Computed values

Q: What does TASK give for NiAs-type nickel monoantimonide (remark: not checked against measurements)?
A: The ballistic-limit conductance per cross-sectional area, current crossing the (0001) plane is 0.789 ×10¹⁵ S/m², the ballistic-limit conductance per cross-sectional area, current crossing the (10-10) plane is 0.759 ×10¹⁵ S/m², the ballistic-limit conductance per cross-sectional area, current crossing the (11-20) plane is 0.762 ×10¹⁵ S/m², the ballistic-limit conductance per cross-sectional area, current crossing the (10-11) plane is 0.738 ×10¹⁵ S/m² and the ballistic conductance per area, mean over all planes is 0.745 ×10¹⁵ S/m².

Q: What does PBEsol give for LuAu3Al7 in R-3c, no. 167 (cell and coordinates from the r²SCAN meta-GGA)?
A: The ballistic-limit conductance per cross-sectional area, current crossing the (0001) plane is 0.193 ×10¹⁵ S/m², the ballistic-limit conductance per cross-sectional area, current crossing the (10-10) plane is 0.321 ×10¹⁵ S/m², the ballistic-limit conductance per cross-sectional area, current crossing the (11-20) plane is 0.314 ×10¹⁵ S/m² and the ballistic-limit conductance per cross-sectional area, current crossing the (10-11) plane is 0.305 ×10¹⁵ S/m².